First-principles data

F-terminated m-ZrO2(-111) (18.0 F nm⁻²), ligand transfer F* + AlCl(CH3)2 → CH3* + AlFCl(CH3), which hands CH3 to a top Zr atom (originally bonded to 5 F and 3 O; already with 1 CH3 in place of as many F), periodic surface cell, 1.33 nm² in area | r²SCAN+rVV10 (remark: the starting surface has a lower form; the surface is metastable, as it has a lower form) | bond length of the newly formed C–Zr bond in the product state 2.67 Å